DFT results

At the HSE06 level, a Si dangling bond (backed by one Ge, one O and one Si) with added O near the interface of HfO2/SiO2 on Si0.75Ge0.25(001) strained to Si (0.6 Å into the Si0.75Ge0.25 from interface 1, the upper (001) face of Si0.75Ge0.25 against SiO2) (remark: one site in one model; shallow levels aren't counted; a lower structure may be missing; the passivant also bonds to other atoms; the defect moves or rebonds away from this site) shows a preferred charge state in the p-type limit (Fermi level at the Si0.75Ge0.25 VBM) of 1 e and a q (E_F at Si0.75Ge0.25 CBM) of -1 e.

According to HSE06, interstitial H near the SiO2/Si0.75Ge0.25(001) interface, with Si0.75Ge0.25 strained to match Si (3.9 Å into the Si0.75Ge0.25 from interface 2, bonded to 2 Si at charge +1, bonded to 1 Si at charge -1) (remark: one site in one model; shallow levels aren't counted) has a preferred charge state in the p-type limit (Fermi level at the Si0.75Ge0.25 VBM) of 1 e and a q (E_F at Si0.75Ge0.25 CBM) of -1 e.